Computed values

| Compound | Space group | Method | Effective valence band density of states (300 K) [per cm³] | Energy separation to the next valence band of the same spin [eV] | Depth of the opposite-spin valence-band top below the VBM [eV] |
|---|---|---|---|---|---|
| ZnSc2VO6 | P1 | r2SCAN+U | 9.3e+20 | 1.38 | 1.42 |
| Gd3NbO7 | P-1 | r2SCAN | 1.1e+20 | 0.05 | 0.13 |